DFT results

When In2GaNSb2 (P3m1) is calculated with r2SCAN, the formation energy is 0.11 eV/atom.
We ran PET-OMat-S+D3(BJ) (machine-learned potential) on SrRuZnH6 (R3m) and found that its formation energy is -0.30 eV/atom.
When Sr3SSe2 (P-3m1) is calculated with HSE06, the formation energy is -2.28 eV/atom.
We ran PBEsol on W3Sn (Pm-3n) and found that its formation energy is 0.32 eV/atom.
When cubic barium tin oxide (Pm-3m) is calculated with HSE06, the formation energy is -2.30 eV/atom.
When Cs2LiYI6 (Fm-3m) is calculated with r2SCAN, the formation energy is -1.82 eV/atom.
When Cu2AuZn3 (P4/mmm) is calculated with PET-OMAD-S (machine-learned potential) (remark: doubtful: it relaxed to a cell whose proportions differ from the given one's by over 8%), the formation energy is -0.14 eV/atom.
We ran SG4 on V5Ir (Cmmm) and found that its formation energy is -0.32 eV/atom.
When ScNiCu (Imma) is calculated with HSE06 (remark: doubtful: it includes the strain energy of another functional's geometry), the formation energy is -0.31 eV/atom.
When HgZn3SSe3 (Cm) is calculated with HSE06, the formation energy is -0.73 eV/atom.
We ran LDA on Ta3Nb2CN4 (P3m1) and found that its formation energy is -1.33 eV/atom.
When Cr2Co (Fd-3m) is calculated with RPA@r2SCAN (remark: doubtful: it includes the strain energy of another functional's geometry), the formation energy is 0.40 eV/atom.
We ran MS0 on Na2Be2SbAs (P-6m2) (1 + 1 superlattice) and found that its formation energy is -0.33 eV/atom.
When Cd6STe5 (C222) is calculated with PET-OMAD-S (machine-learned potential), the formation energy is -0.41 eV/atom.
We ran rVV10 on Ba2MnO2Cl2 (I4/mmm) (remark: not the ground state) and found that its formation energy is -2.47 eV/atom.
We ran r2SCAN on Ca4Zn4Si3Ge (Imm2) and found that its formation energy is -0.55 eV/atom.